DFT results

the bismuth tin sulfide Bi2SnS4 in R-3m was studied in r2SCAN+rVV10 (remark: without LO-TO splitting), where its highest Γ-point phonon frequency equals 264 cm⁻¹.